Computed values

Q: What does PBEsol on HSE06 geometries give for Sc on Hf's site next to Si on Hf's site in HfZrO4 (Pc) (polar orthorhombic phase, Hf and Zr in alternate (001) planes, charge 0, spin 1/2, about C1 symmetry, nucleus: Zr with 7 O at 2.01 to 2.50 Å, 2.5 Å from the atom with the most spin) (remark: a lower, rearranged state exists)?
A: The CQ(⁹¹Zr) is -59.9 MHz and the local spin population from Voronoi analysis is -0.003 electrons.

Q: What does DD-PBE0 on HSE06 geometries give for the Ca–vacancy complex (Ca_{Zr}–V_{O}) in baddeleyite (ZrO₂) (charge +1, spin 1/2, on the O site with 3 Zr at a mean 2.09 Å, about C1 symmetry, nucleus: Zr with 7 O at 2.05 to 2.25 Å, 2.25 Å from the atom with the most spin) (remark: this charge is never the stable one)?
A: The CQ(⁹¹Zr) is -30.3 MHz and the local spin population from Voronoi analysis is -0.014 electrons.